DFT results

Crystal & Space group & System & Method & Remark & Electron effective mass m* [mₑ] \\
\hline
TiMnBr6 & R-3 & - & r2SCAN & doubtful & 1.37 \\
NbRb3O4 & I-42m & under biaxial strain of +4.5% in the (100) plane, other dimensions fixed & SCAN+rVV10 & - & 0.61 \\
Al4GaAs2Sb3 & I-4m2 & -1.5% isotropic strain within the (001) plane & AK13 & - & 0.27 \\
PbCd3Se2Te2 & Fmm2 & - & PBEsol & - & 0.27 \\